Simulation summary

According to DFT-r2SCAN, Y2Ge (P-62m) has a density of 5.36 g/cm3, a formation energy ΔEcp relative to the most competing phases of 38 meV per atom, a cohesion energy of 4.83 eV per atom and a density of states at the Fermi energy of 0.32 per eV per atom.
According to HSEsol, Cu8In7AlSe8S8 (C2) has a calculated bandgap energy of 1.20 eV.
At the DFT-r2SCAN level, a corundum-type In2O3(01-12) slab (R-3c) (remark: with the H2O split) shows an E_ads(H2O) on a metal or metalloid ion of -1.30 eV and an adsorption energy difference (H2O minus NH3) at a metal or metalloid cation site of -0.04 eV.
According to evGW0 from r²SCAN, Ag2MgGeTe4 (I-4) has a smallest direct gap from eigenvalue self-consistent GW0 of 1.30 eV.
According to DFT-r2SCAN, TmAuAl2 (Cmcm) has a formation energy of -0.72 eV per atom.
According to DFT-r2SCAN, Sn4SbSe7 (Cm) (face: (0 0 1)) (remark: on (001)) has a r2SCAN potential of zero charge E_pzc of -0.10 V and a r²SCAN electrical double-layer capacitance of 11.6 μF/cm².
According to DFT-r2SCAN, the (111) surface of Co16Si15Bi (Fm-3m) (remark: perhaps lowered by a distortion) has a surface energy of 0.77 J/m^2.
According to DFT-r2SCAN, L12 TiIr3 has a formation energy of -0.79 eV per atom.